Computed values

HSE06 ΔSCF on r2SCAN geometries predicts that W on In's site next to interstitial F in InGaZnO4 [P2/m] (Ga and Zn ordered in rows, charge +2, on the In site with 6 O at 2.17 to 2.23 Å, atom: O with 1 W at 1.75 Å, 1 Zn at 2.08 Å and 1 F at 2.24 Å, 1.8 Å from the defect) (remark: such values missed their lab check) has a core-level O 1s binding-energy shift (relative to the same site in the perfect crystal) of 1.33 eV and a core-level O 1s binding-energy shift (relative to the mean over O's sites in the perfect crystal) of 1.09 eV.